monoclinic InAlSe2S (space group Cc, no. 9) | r2SCAN+rVV10 | formation enthalpy: -0.9 eV atom⁻¹
tetragonal ScTa3V2Fe12 (space group I-4m2, no. 119) | r²SCAN | density ρ: 9.47 g/cm3 | formation energy with respect to competing phases: 72 meV atom⁻¹ | cohesive energy E_c: 5.23 eV atom⁻¹ | DOS at the Fermi level: 0.50 per eV per atom
monoclinic CrVSiO5 (space group C2/c, no. 15) | HSE (remark: the magnetic order is undecided) | maximum local magnetic moment: 2.43 μB | μ_0M_s: 0.00 T | magnetic energy difference ΔE = E_other − E_FM (lowest-energy other order): -110 meV per magnetic atom
As2Se3 (space group R-3m) | HSE | theoretical E_g^dir: 0.86 eV [experimental value: As2Se3 (phase not stated): smallest direct gap = 2.2 eV (single crystal, optical absorption and photoconduction)]
CrAuAl2 (space group Pm) | r²SCAN | magnetization M: 0.0 μ_B/atom
monoclinic YBiO4 (space group P21/c, no. 14) | r²SCAN | shear modulus G: 63 GPa | Young's modulus: 165 GPa
trigonal Ge3Te2Se (space group P-3m1, no. 164) | r2SCAN+rVV10 | volume: 25 A^3/atom
(11-23)-oriented rhombohedral TlZn2AuO4 surface (space group R-3m, no. 166) | r²SCAN | surface energy γ: 0.9 J/m^2
orthorhombic FeRhO3 (space group Pna21, no. 33) | r2SCAN+U | m_net per magnetic atom (spins free to rotate): 0.00 μB
orthorhombic GaTi4SbO12 (space group Immm, no. 71) | r2SCANh | theoretical band-gap energy (incl. SOC): 3.07 eV | density ρ: 5.08 g/cm3 | formation energy with respect to competing phases: 5 meV atom⁻¹
monoclinic Sc3ZrO6 (space group P21/m, no. 11) | r²SCAN | formation enthalpy: -3.7 eV atom⁻¹
CoWO4(CO2) (space group C2/m) | r2SCAN+U+rVV10 | formation enthalpy: -1.5 eV atom⁻¹
triclinic MoCoPt2 (space group P-1, no. 2) | r²SCAN | density ρ: 16.07 g/cm3 | formation energy with respect to competing phases: 30 meV atom⁻¹ | cohesive energy E_c: 5.69 eV atom⁻¹ | DOS at the Fermi level: 0.60 per eV per atom
orthorhombic Mn2FeMoO6 (space group Pna21, no. 33) | r2SCAN+U | formation enthalpy: -1.9 eV atom⁻¹
orthorhombic copper manganite (CuMn2O4) (space group Imma, no. 74) | r2SCAN+U | shear modulus G: 59 GPa | Young's modulus: 159 GPa
monoclinic Hf2SiN4 (space group P21/c, no. 14) | r²SCAN | volume: 11 A^3/atom
cubic TiNb2Al (space group F-43m, no. 216) | r²SCAN | shear modulus G: 42.6 GPa | Young's modulus: 117 GPa
triclinic MnNbP2O6 (space group P-1, no. 2) | r2SCAN+U+rVV10 | formation energy with respect to competing phases: 91 meV atom⁻¹ | DOS at the Fermi level: 0.06 per eV per atom
cubic Fe3Rh (space group Fm-3m, no. 225) | r²SCAN | volume: 13 A^3/atom
orthorhombic tricopper silicide (Cu3Si) (space group Pmma, no. 51), ISPIN = 1 | r²SCAN | formation enthalpy: 0.0 eV atom⁻¹ [experimental value: Cu3Si (phase not stated): formation enthalpy = -13.6 kJ/mol]
monoclinic Mn3ZrS5 (space group C2/m, no. 12) | r2SCAN+rVV10 | formation enthalpy: -1.3 eV atom⁻¹
triclinic CuWF8 (space group P-1, no. 2) | r2SCAN+rVV10 | density ρ: 5.05 g/cm3 | formation energy with respect to competing phases: 56 meV atom⁻¹ | cohesive energy E_c: 4.50 eV atom⁻¹
orthorhombic CaY2CrFe2C6 (space group Amm2, no. 38) | r²SCAN | theoretical VBM–CBM gap: 0.0 eV
triclinic K7Ti7SbTe13 (space group P1, no. 1) | r²SCAN | density ρ: 4.63 g/cm3 | formation energy with respect to competing phases: 46 meV atom⁻¹ | cohesive energy E_c: 3.52 eV atom⁻¹